At the r²SCAN molecular dynamics level, the recoil ejection of TiO from the surface of initially bare TiN(100), then modified (N replaced by O: 1.4 per nm²) (kick along the outward normal to the group TiO as a whole with ligands that it shared with its neighbours, which has 4 Ti-N and 4 O-Ti bonds to the surface and whose Ti lies 0.20 Å below the highest atom, 0.71 nm² cell at 0 K) (remark: not checked against measurements; the threshold for a recoil of one of its atoms alone could be quite different) shows a threshold recoil energy of 10.7 eV and a minimum recoil energy for ejection over the removal energy at frozen geometry of 0.85.